## amorphous indium gallium oxide with an atomic In:Ga ratio of 1:1, In atom (with a share of the trapped electrons; neighbours O at 2.07, 2.25, 2.27 and 2.30 Å; nearest metal In at 2.75 Å; 1.87 Å from the defect) at an O vacancy with one H 2.5 Å away (charge -1; as H on metal; the missing O was bonded to 3 In; the metals nearest to the vacant site are In at 1.6 Å, In at 1.9 Å, In at 2.2 Å, Ga at 3.2 Å and In at 3.5 Å)
r²SCAN ΔSCF results
remark: not checked against measurements; a learned potential made the glass; metals trap two of the electrons, and in HSE06 such forms are almost never as stable as charge +1; without the cell's charged background, about 0.2 eV higher per unit of positive charge
core-level In 3d binding-energy shift (relative to its element's mean in the defect-free film): -0.06 eV